Formula, Symmetry, Case, Theory, Remark, Work function Φ [eV]
NiNbTa(110) surface, Fmmm, 4.2-Å-thick slab, PBEsol, -, 4.13
Ni₇Nb₂(001) surface, C2/m, 17.6-Å-thick slab, r²SCAN+rVV10, -, 5.17
NbTaHf₂O₈(010) surface, Cmm2, 10.2-Å-thick slab, HSE06, doubtful: a label or description may not fit the structure that was computed, 3.36
AuZn5, P-62m, "(10-10) surface, 16.5 Å film", r2SCAN, -, 3.83